DFT results

Crystal & Space group & Functional & Result \\
\hline
PbSc16Si15O56 & R-3m & r²SCAN & crystallographic density D$_{x}$ 4.54 g/cc; energy above the lowest-energy combination of other phases 95 meV atom⁻¹; cohesive energy (E$_{coh}$) 6.64 eV/atom \\
Mo$_{3}$Ba$_{4}$Se$_{7}$ & Fm$\bar{3}$m, No. 225 & r²SCAN & crystallographic density D$_{x}$ 5.58 g/cc; energy above the lowest-energy combination of other phases 131 meV atom⁻¹; cohesive energy (E$_{coh}$) 4.54 eV/atom \\
Ga$_{2}$ZnCu$_{3}$Si$_{5}$AsP$_{12}$ & P1, No. 1 & r²SCAN & crystallographic density D$_{x}$ 3.69 g/cc; energy above the lowest-energy combination of other phases 25 meV atom⁻¹; cohesive energy (E$_{coh}$) 3.87 eV/atom \\
Ga$_{4}$Re$_{24}$Ti & I$\bar{4}$3m, No. 217 & r²SCAN & crystallographic density D$_{x}$ 18.22 g/cc; energy above the lowest-energy combination of other phases 52 meV atom⁻¹; cohesive energy (E$_{coh}$) 6.83 eV/atom; electronic DOS g(E$_{F}$) 0.59 per eV per atom \\